First-principles data

- LaZr₇Si₄ (space group Immm), two dopants in close proximity: HSE06 (remark: doubtful: it includes the strain energy of another functional's geometry) binding energy Eb of the defect pair (negative for attraction) -0.253 eV
- Mo₁₀B₅C (space group P2), two dopants in close proximity: PET-OMat-S (machine-learned potential) (remark: doubtful: the cell, or its vacuum, may be too small for this result) binding energy Eb of the defect pair (negative for attraction) -0.240 eV
- Ti9Sc2Al25 (space group C2), far pair: BEEF-vdW (remark: doubtful: it includes the strain energy of another functional's geometry) binding energy Eb of the defect pair (negative for attraction) 0.590 eV
- AlGe9Si2 (space group P1), close pair: GFN1-xTB (tight binding) binding energy Eb of the defect pair (negative for attraction) 0.004 eV
- Mg₂GaHg₅Te₈ (space group P1), two dopants in close proximity: CHGNet 0.3.0 (machine-learned potential) binding energy Eb of the defect pair (negative for attraction) 0.040 eV
- Sn3Bi12S19Cl2 (space group Cm), close pair: LAK (remark: doubtful: it includes the strain energy of another functional's geometry) binding energy Eb of the defect pair (negative for attraction) 0.156 eV
- In5Al2SiSb6 (space group P1), close pair: r2SCAN+D3(BJ) binding energy Eb of the defect pair (negative for attraction) 0.166 eV
- SnPt7Al4 (space group Cm), far pair: r2SCAN+SOC (remark: doubtful: it includes the strain energy of another functional's geometry) binding energy Eb of the defect pair (negative for attraction) 1.007 eV
- CoRh₇Al₈ (space group Fd-3m), two solute atoms far from each other: MACE-MPA-0 (machine-learned potential) binding energy Eb of the defect pair (negative for attraction) -0.022 eV
- Sn₆GaGe₈C₃ (space group Cm), two dopants in close proximity: HSE06 (remark: doubtful: it includes the strain energy of another functional's geometry) binding energy Eb of the defect pair (negative for attraction) 0.025 eV
- MoW5S3Te9 (space group Cm), far pair: PET-OMAD-S (machine-learned potential) (remark: doubtful: it includes the strain energy of another functional's geometry) binding energy Eb of the defect pair (negative for attraction) 0.002 eV
- Ti9Ge2Te16 (space group R3m), far pair: MACE-MPA-0 (machine-learned potential) (remark: doubtful: it includes the strain energy of another functional's geometry) binding energy Eb of the defect pair (negative for attraction) -0.134 eV
- Al₂₇Cu₂Ni₁₆ (space group R3m), two solute atoms far from each other: HSE06 (remark: doubtful: it includes the strain energy of another functional's geometry) binding energy Eb of the defect pair (negative for attraction) 0.009 eV
- Ga₃B₁₅P₁₆O₂ (space group Cm), intermediate pair configuration: BEEF-vdW (remark: doubtful: it includes the strain energy of another functional's geometry) binding energy Eb of the defect pair (negative for attraction) -5.025 eV
- Be₆Cd₂Zn₄Te₁₁Br (space group Cm), two dopants in close proximity: r2SCAN+D4 (remark: doubtful: it includes the strain energy of another functional's geometry) binding energy Eb of the defect pair (negative for attraction) -0.809 eV
- Nb6PtB7 (space group P1), close pair: HSE06 (remark: doubtful: it includes the strain energy of another functional's geometry) binding energy Eb of the defect pair (negative for attraction) -0.379 eV
- Nb₈ReN₉ (space group Cm), two dopants in close proximity: PET-OMAD-S (machine-learned potential) binding energy Eb of the defect pair (negative for attraction) 0.176 eV
- Ca₄LaY₃Te₇S (space group C2/m), intermediate pair configuration: HSE06 (remark: doubtful: it includes the strain energy of another functional's geometry) binding energy Eb of the defect pair (negative for attraction) 0.234 eV
- NbAl8 (space group C2/m), middle pair: PBEsol (remark: doubtful: the cell, or its vacuum, may be too small for this result) binding energy Eb of the defect pair (negative for attraction) -0.003 eV
- Ca₄Ta₄SO₁₃ (space group P1), two dopants in close proximity: r2SCAN (remark: doubtful: the cell isn't fully relaxed) binding energy Eb of the defect pair (negative for attraction) -0.540 eV
- Y2NiPd7P4 (space group C2), middle pair: r2SCAN+SOC (remark: doubtful: it includes the strain energy of another functional's geometry) binding energy Eb of the defect pair (negative for attraction) 0.097 eV
- W2Ni5Pt (space group C2), middle pair: EAM (force field) binding energy Eb of the defect pair (negative for attraction) -2.972 eV
- GaSn₇Si₆Ge₁₀ (space group P1), two dopants in close proximity: GFN1-xTB (tight binding) (remark: doubtful: it includes the strain energy of another functional's geometry) binding energy Eb of the defect pair (negative for attraction) 0.576 eV
- Co₂S₂₅ (space group P1), intermediate pair configuration: LDA (remark: doubtful: it includes the strain energy of another functional's geometry) binding energy Eb of the defect pair (negative for attraction) -2.737 eV